First-principles data

| compound | space group | method | DOS within ~0.4 eV of E$_{F}$ [states/eV per atom] | spin polarization around the Fermi energy [%] | max. atomic spin moment m$_{s}$ [μB] |
|---|---|---|---|---|---|
| Nb$_{2}$Fe | I4/mmm, no. 139 | r2SCAN | 0.752 | 23.84 | 2.086 |